TlBC4N4 [C2/c, no. 15], C-site P (P_{C}), 1-in-16 replacement | GAM (remark: doubtful: it includes the strain energy of another functional's geometry) | ΔE_sub: 1.83 eV
Hf3SiC [Cmcm, no. 63] | r²SCAN | lattice parameter along the a axis: 3.427 angstrom | unit-cell parameter b: 11.05 angstrom | lattice constant c: 8.671 angstrom | volumetric mass density: 11.65 g/cm3 | mean NN distance: 2.363 angstrom | minimum distance between any two atoms: 2.256 angstrom